Compound; Space group; System; Method; Remark; Result
amorphous phase of In-Ga-Zn-O with 2:3:1 cation stoichiometry; -; "O atom (bonded to 2 In and 1 Ga; 3.67 Å from the defect) at an O vacancy (charge 0; the missing O was bonded to 2 Ga and 1 Zn; nearest metals Ga at 1.6 Å, Ga at 1.7 Å, Zn at 2.7 Å, Ga at 3.4 Å and Zn at 3.5 Å)"; LAK on r²SCAN geometries; "such values missed their lab check; a learned potential made the glass"; quadrupole coupling C_Q of ¹⁷O 4.72 MHz
ferroelectric orthorhombic hafnia; -; (Sr_Hf + Sr_Hf) complex, most stable geometry for each charge state; hybrid DFT (HSE06); not checked against measurements; "change in formation energy at a hydrostatic volume change of -1.5% (charge -2, Fermi level at the valence band top) 623 meV; change in formation energy at a hydrostatic volume change of +1.5% (charge -2, Fermi level at the valence band top) -598 meV; change in formation energy at -2% biaxial strain in the (001) plane (charge -2, Fermi level at the valence band top) 940 meV; change in formation energy at +2% biaxial strain in the (001) plane (charge -2, Fermi level at the valence band top) -966 meV; change in formation energy at -1% strain under uniaxial stress along [100] (charge -2, Fermi level at the valence band top) 69 meV; change in formation energy at +1% strain under uniaxial stress along [100] (charge -2, Fermi level at the valence band top) -74 meV"
zinc-blende indium phosphide; F4̄3m; point defect In_P, charge 0, spin 1, about C3v symmetry, nucleus: P with 4 In at 2.55 to 2.56 Å, 8.37 Å from the atom with the most spin, mean of 6 alike; r²SCAN on HSE06 geometries; -; net spin on the atom (in its Voronoi cell) 0.019 electrons
corundum (aluminum oxide); -; (Zn_Al + Y_Al) complex, charge 0, spin 1/2, about C1 symmetry, nucleus: O with 4 Al at 1.86 to 2.00 Å, 2.48 Å from the atom with the most spin; DD-PBE0 on HSE06 geometries; the sign means little, as η is near 1; quadrupole coupling eQVzz/h of ¹⁷O 1.46 MHz